{"compound": "AlGaMgO4", "space_group": "No. 12", "system": "substitutional tin impurity at the gallium site (Sn_Ga), 1 out of 6", "method": "DFT-r2SCAN", "substitution energy [eV]": 3.89}
{"compound": "Nb2RuTa2", "space_group": "No. 139", "system": "substitutional titanium impurity at the tantalum site (Ti_Ta), 1 out of 10", "method": "DFT-r2SCAN", "substitution energy [eV]": -0.26}
{"compound": "Ag2BaBiP", "space_group": "No. 129", "system": "substitutional gold impurity at the silver site (Au_Ag) (4-fold site), 1 out of 16", "method": "mBEEF", "remark": "doubtful: it includes the strain energy of another functional's geometry", "substitution energy [eV]": 0.03}
{"compound": "B2Mn6Si", "space_group": "No. 71", "system": "substitutional nickel impurity at the manganese site (Ni_Mn) (3-fold site), 1 out of 24", "method": "SOGGA", "remark": "doubtful: it includes the strain energy of another functional's geometry", "substitution energy [eV]": 0.49}
{"compound": "CrPdPt2", "space_group": "No. 123", "system": "substitutional cobalt impurity at the chromium site (Co_Cr), 1 out of 8", "method": "DFT-r2SCAN", "substitution energy [eV]": 0.83}
{"compound": "AsInS3", "space_group": "No. 62", "system": "substitutional bismuth impurity at the arsenic site (Bi_As), 1 out of 8", "method": "DFT (LDA)", "remark": "doubtful: it includes the strain energy of another functional's geometry", "substitution energy [eV]": -0.84}
{"compound": "AsMnPdPt4", "space_group": "No. 123", "system": "substitutional molybdenum impurity at the manganese site (Mo_Mn), 1 out of 4", "method": "MACE-MPA-0 (machine-learned potential)", "substitution energy [eV]": 0.67}
{"compound": "GaIr2Ni", "space_group": "No. 225", "system": "substitutional ruthenium impurity at the iridium site (Ru_Ir), 1 out of 16", "method": "AM05", "remark": "doubtful: it includes the strain energy of another functional's geometry", "substitution energy [eV]": 0.16}